At the PBEsol ΔSCF on r²SCAN+rVV10 geometries level, a surface Ti atom (bonded to 8 Si, and to F of the adsorbate; 0.2 Å above the adsorbate-free surface's top heavy atom; one of 2 alike) beside reacted SF4 (split into S (on Si and Ti), 3 × F (on Ti) and F (on Si and Ti)) on bare (001) surface of C54-TiSi2 (coverage = 0.64/nm2) (remark: its lab check passed, but had no case like this; the thin slab distorts; the surface is metastable, as it has a lower form; its calibration, in a metal, may not carry over; other products may be lower) shows a Ti 2p3/2 core-level binding energy relative to E_F (calibrated against one experimental peak) of 454.42 eV. According to r²SCAN ΔSCF on r²SCAN+rVV10 geometries, a Ti atom (in Cl3Ti; bonded to 3 Cl, and to 3 Ir of the surface) of the adsorbed product of the step TiCl4 → TiCl3* + Cl* on pristine Ir(111) (coverage = 0.98/nm2) (remark: its lab check passed, but had no case like this; its calibration, in a metal, may not carry over; the product may have lower forms; less sure for a transition metal in a compound) has a Ti 2p3/2 core-level binding energy relative to E_F (calibrated against one experimental peak) of 455.19 eV. At the r²SCAN ΔSCF on r²SCAN+rVV10 geometries level, a Ti atom (in Cl3Ti; bonded to 3 Cl, and to As of the surface) of the adsorbed product of the step TiCl4 → TiCl3* + Cl* on bare GaAs(110) surface (coverage = 0.74/nm2) (remark: its lab check passed, but had no case like this; its calibration, in a metal, may not carry over; the product may have lower forms; less sure, as electrons probably drifted into a level that the hole pulls down; less sure for a transition metal in a compound) shows a Ti 2p3/2 BE (vs. E_vac of the adsorbate-free surface, one-point calibration to experiment) of 461.42 eV. According to PBEsol ΔSCF on r²SCAN+rVV10 geometries, a Ti atom (in C6H18N3Ti; bonded to 3 N, and to 2 O of the surface) of the adsorbed product of the step O-H* + Ti(NMe2)4 → O-Ti(NMe2)3* + HNMe2 on OH-terminated m-ZrO2(-111) (4.5 bridging OH nm⁻²) (coverage = 0.75/nm2) (remark: its lab check passed, but had no case like this; its calibration, in a metal, may not carry over; the product may have lower forms; less sure for a transition metal in a compound) has a Ti 2p3/2 BE (vs. E_vac of the adsorbate-free surface, one-point calibration to experiment) of 460.55 eV. According to PBEsol ΔSCF on r²SCAN+rVV10 geometries, a Ti atom (bonded to 4 O, and to 2 O of the surface) of intact adsorbed Ti(OMe)4 on amorphous HfO2 with 6.7 OH per nm² (coverage 0.84 per nm²) (remark: its lab check passed, but had no case like this; one small patch, and a learned potential made the glass; its calibration, in a metal, may not carry over; a bond of the surface opens; less sure, as electrons probably drifted into a level that the hole pulls down; less sure for a transition metal in a compound) has a Ti 2p3/2 BE (vs. E_vac of the adsorbate-free surface, one-point calibration to experiment) of 461.90 eV. According to PBEsol ΔSCF on r²SCAN+rVV10 geometries, a surface Ti atom (bonded to 5 N, and to N of the adsorbate; level with the adsorbate-free surface's top heavy atom; one of 3 alike) beside the adsorbed product of the step ZrCp(NMe2)3 → Zr(C5H5)(NMe2)2* + NMe2* on bare TiN(100) surface (coverage = 0.86/nm2) (remark: its lab check passed, but had no case like this; the program warned about the relaxation's electronic state; its calibration, in a metal, may not carry over; the product may have lower forms) has a Ti 2p3/2 core-level binding energy relative to E_F (calibrated against one experimental peak) of 454.82 eV. At the PBEsol ΔSCF on r²SCAN+rVV10 geometries level, a surface Ti atom (bonded to 5 O, and to N of the adsorbate; 0.9 Å below the adsorbate-free surface's top heavy atom) beside reacted Hf(NMe2)4 (split into C6H18HfN3 (on O and Ti) and C2H6N (on Ti)) on TiO2(110) (rutile, clean surface) (coverage = 0.87/nm2) (remark: its lab check passed, but had no case like this; its calibration, in a metal, may not carry over; other products may be lower; less sure, as electrons probably drifted into a level that the hole pulls down; less sure for a transition metal in a compound) shows a Ti 2p3/2 BE (vs. E_vac of the adsorbate-free surface, one-point calibration to experiment) of 463.03 eV. At the LAK ΔSCF on r²SCAN geometries level, a Ti atom (bonded to 1 O at 1.84 Å and 5 N at 2.10 to 2.22 Å; bonded to the added O; in the electrode's outer plane) at interstitial O (1.8 Å into the amorphous SiO2 from the electrode's outer plane) in a stack of TiN(001)–amorphous SiO2–TiN(001) junction with O added at an areal density of 1.7 nm⁻² (remark: atoms' shifts narrowly missed their lab check; one small model of the interface) shows a Fermi-level-referenced Ti 2p3/2 binding energy (calibrated with one measured line) of 455.81 eV and a Ti 2p BE shift vs. the mean BE inside the defect-free electrode of 0.84 eV. According to PBEsol ΔSCF on r²SCAN geometries, a Ti atom (bonded to 6 N at 2.08 to 2.22 Å; bonded to the added N; in the electrode's outer plane) at interstitial N (2.2 Å into the amorphous HfO2 from the electrode's outer plane) in a stack of non-crystalline HfO2 confined between the (001) faces of two TiN electrodes (remark: atoms' shifts narrowly missed their lab check; one small model of the interface; the stack has a lower, rebuilt form; includes a wider rearrangement of the stack) has a Fermi-level-referenced Ti 2p3/2 binding energy (calibrated with one measured line) of 455.86 eV, a Ti 2p BE shift vs. the mean BE inside the defect-free electrode of 0.24 eV, a ΔE_init(Ti 2p) relative to the mean binding energy inside the electrode of the defect-free cell of 0.26 eV and a contribution of final-state effects to the titanium 2p XPS shift from the mean peak position inside the electrode of the defect-free system of -0.02 eV. According to PBEsol ΔSCF on r²SCAN+rVV10 geometries, a Ti atom (bonded to 4 F, and to O of the surface) of intact adsorbed TiF4 on Ru(0001) with a quarter monolayer of atomic oxygen adsorbed at hcp hollows in a (2×2) arrangement (coverage = 0.99/nm2) (remark: its lab check passed, but had no case like this; its calibration, in a metal, may not carry over; a bond of the surface opens; less sure for a transition metal in a compound) has a Ti 2p3/2 core-level binding energy relative to E_F (calibrated against one experimental peak) of 456.38 eV.